{"compound": "SrTeF6", "space_group": "C2/m", "method": "GGA-PBEsol", "unit cell dimension a [Å]": 10.95, "length of lattice vector b [Å]": 6.337, "lattice parameter c [Å]": 6.320, "crystal density [g/cc]": 3.055, "average nearest-neighbor distance [Å]": 2.119, "β (conventional cell) [degrees]": 125.3}